## VNi5 (No. 65)
DFT-PBEsol results
formation energy from the elements: -0.2 eV/atom

## Ag6Al (No. 12), platinum-for-silver substitution (next to 11 Ag and 1 Al), 1 in 24
DFT (r2SCAN) results
substitutional energy: -0.5 eV

## Mg2CdSe3 (Cc)
hybrid DFT (HSE06) results
computed largest spacing between adjacent energy levels near the Fermi level: 2.852 eV
computed energy of the lowest unoccupied state relative to the highest occupied state: 2.852 eV

## HfRhNiSn (F-43m)
DFT (r2SCAN) results
DOS near E_F (about ±0.4 eV): 0.635 states/eV per atom

## Ag2CdSnS4 (I-42m), As substituting for S, 1 in 16
r²SCAN+D3(BJ) results
substitutional energy: 1.7 eV

## SrPd2P4 (I4/mmm)
mBEEF results
DOS near E_F (about ±0.2 eV): 0.153 states/eV per atom

## Ta2VMn3 (P63/mmc)
PBEsol+DMFT results
largest persistent d-electron local moment in the paramagnet: 0.797 μB
maximum instantaneous local moment of a d shell: 2.183 μB
quasiparticle mass renormalisation: 1.667

## (100) alpha-Mg2C3 surface, 15.8 Å film
TASK results
conduction band minimum below the vacuum level: 2.1 eV

## (11-20) corundum-type V2O3 surface (No. 167), 9.5 Å film
vdW-DF results
DOS near E_F (about ±0.2 eV): 0.653 states/eV per atom
spin polarisation in the vicinity of the Fermi level: 85.16 %
largest local spin magnetic moment μ_spin: 2.081 μB

## elpasolite Rb2NaErF6
hybrid DFT (HSE06) results
remark: doubtful
computed largest spacing between adjacent energy levels near the Fermi level: 6.427 eV

## SnPtS2Te2 (No. 6), neutral antisite tin on the sulfur sublattice (next to 1 Pt and 2 Sn), 24-atom cell, from the pure elements
r²SCAN+D3(BJ) results
energy of formation: 1.1 eV

## L12 CrPt3 (No. 221), aluminum-for-chromium substitution, 1 in 8
PBEsol+DMFT results
largest persistent d-electron local moment in the paramagnet: 3.645 μB
maximum instantaneous local moment of a d shell: 3.860 μB

## Ni6AgS8 (No. 148), neutral sulfur-site vacancy (next to 1 Ag and 3 Ni), 30-atom cell, from the pure elements
DFT-PBEsol results
energy of formation: 1.0 eV

## Hf3TiS3Se5, sheet
hybrid DFT (HSE06) results
conduction band minimum below the vacuum level: 5.1 eV

## Na4BaAs2 (No. 166)
DFT-PBEsol results
K_0: 28 GPa

## Co2Cu2Al (I4/mmm)
hybrid DFT (HSE06) results
remark: doubtful: the run may have ended in a false, metastable or unconverged electronic or spin state
DOS near E_F (about ±0.2 eV): 0.387 states/eV per atom
spin polarisation in the vicinity of the Fermi level: -40.08 %
largest local spin magnetic moment μ_spin: 1.651 μB